First-principles data

At the r2SCAN+rVV10 level, the band of the O-H stretch of weakly hydrogen-bonded OH bonded to Si (one mode per cell) at the reacting site after the step O-HfCl3* + H2S → O-HfCl2(SH)* + HCl (earlier: HfCl4 binds at O-H and loses Cl as HCl) on α-cristobalite SiO2(101) surface with 4.9 single silanol groups per nm² (in-plane cell area of 1.6 nm²) (remark: not checked against measurements; the product may have lower forms) shows an out-of-plane IR intensity per cell of 220 km/mol. According to r2SCAN+rVV10, the band of the bend of OH bonded to two Hf (the lower in wavenumber of 2 such; 2 modes per cell) at the reacting site before the step O-H* + SiMe3(NMe2) → O-SiMe3* + HNMe2 on hydroxylated (-111)-oriented monoclinic HfO2 surface with 2.3 × 10¹⁴ terminal and 2.3 × 10¹⁴ bridging OH per cm² (in-plane cell area of 1.3 nm²) (remark: not checked against measurements) has an out-of-plane IR intensity per cell of 59 km/mol. According to rev-vdW-DF2, the band of the antisymmetric N-H stretch of weakly hydrogen-bonded NH2 bonded to Si (one mode per cell) at the reacting site after the step N-H* + SiH3(NiPr2) → N-SiH3* + HNiPr2 on β-Si3N4(0001) with 6.0 NH2 and 6.0 NH per nm² (1.5 nm² cell) (remark: not checked against measurements; the product may have lower forms) has an out-of-plane IR intensity per cell of 2.8 km/mol. According to DFT (PBEsol), the band of the wag of SiH2 bonded to Cl and Ge (one mode per cell) at the reacting site after the step SiH2Cl2(g) → SiH2Cl* + Cl* (at the two atoms of one dimer (bare Si and bare Ge)) on Si(001)-(2×1) surface terminated with hydrogen except at the reaction site (in-plane cell area of 2.4 nm²) (remark: not checked against measurements; the product may have lower forms) has an out-of-plane IR intensity per cell of 130 km/mol.